Simulation summary

Formula; Case; Method; Remark; Energy relative to AbC AbbA stacking [meV per unit cell]
bilayer of GaSe-type Ga2SSe (S-Ga-Ga-Se from the bottom) on PtSe2 in AbC BccB stacking; stacking listed bottom to top, anions in uppercase, layers strained to a common in-plane lattice constant; HSE06-D3(BJ) on r²SCAN+rVV10 geometries; "not checked against measurements; sensitive to the layer spacing, which this method didn't relax"; 13.33